Calculated properties

[HSE06 on r²SCAN geometries] low-density non-crystalline InGaZnO4 (mass density 5.53 g/cm³), O atom (bonded to 1 In, 2 Ga and 1 Zn; 2.92 Å from the defect) at interstitial H (charge +1; as a hydroxyl; nearest metals Zn at 2.5 Å, Ga at 2.5 Å, Zn at 2.5 Å, Ga at 2.7 Å and Zn at 3.0 Å) (remark: such values missed their lab check; a learned potential made the glass; the sign means little, as η is near 1): quadrupole coupling C_Q of ¹⁷O = -2.12 MHz